DFT results

r2SCAN+rVV10 predicts that SnPt3S8 [No. 12] (-2.4% biaxial strain in the (100) plane) has a conduction-band effective mass of 0.45 m₀. vdW-DF-C09 predicts that LaSn2TaO6 [No. 225] has a conduction-band effective mass of 0.26 m₀. DFT-PBEsol predicts that CaAl2Te4 [No. 111] has a conduction-band effective mass of 0.21 m₀. hybrid DFT (HSE06) gives SnGeSTe [No. 6] (-1.5% uniaxial strain along [010]) a conduction-band effective mass of 0.29 m₀. rVV10 gives C4H9N5 [No. 15] (-1.5% biaxial strain in the (001) plane) a conduction-band effective mass of 4.01 m₀. DFT (r2SCAN) gives Cd3Zn2STe4 [No. 8] a conduction-band effective mass of 0.11 m₀. WC predicts that KRb3Li4Te4 [No. 107] (-0.5% biaxial strain in the (001) plane) has a conduction-band effective mass of 0.23 m₀. DFT-PBEsol predicts that CaPb2Te3 [Immm] (+1% uniaxial strain along [010]) has a conduction-band effective mass of 0.15 m₀. r2SCAN+D3(BJ) gives C4H4S2 [P21] (remark: doubtful) a conduction-band effective mass of 5.40 m₀. DFT-PBEsol predicts that Ba2FeCuO4 [C2/m] (at 4.5 GPa) (remark: doubtful) has a conduction-band effective mass of 5.44 m₀. rSCAN gives PbSnS2 [Amm2] a conduction-band effective mass of 0.22 m₀. DFT (r2SCAN) predicts that NiAs-type BaO [P63/mmc] has a conduction-band effective mass of 0.56 m₀. In the lab, BaO (phase not stated) shows an electron mass of 0.86 m_e (500 to 700 K, polaron, Hall mobility).